Calculated properties

bare Ta(110) substrate, ordered monolayer of the carboxylic acid C3H6O2 (R-COOH → RCOO* + ½ H2, R = ethyl), 1-molecule cell, 4.35 molecules/nm² / rev-vdW-DF2 (remark: this kind of calculation missed its lab check; a carboxylate has bent over, and binds through its carbon too) / monolayer thickness (from the uncoated surface's top atom to the molecules', not counting H) 3.7 Å
α-Al2O3 (0001) (hydroxylated, bridging OH: 15.3 nm⁻²), Co atom (in a molecule with no bond to the surface; bonded to 7 C) of intact adsorbed CoCp(CO)2, surface concentration Γ = 0.73 nm⁻² / r²SCAN on r²SCAN+rVV10 geometries / Bader charge of Co (ground state) 0.57 e / Bader charge of Co (with the core hole, counting its charge) 0.48 e / adsorbate's gain of Bader electrons with the core hole (which overstates the charge transfer) 0.08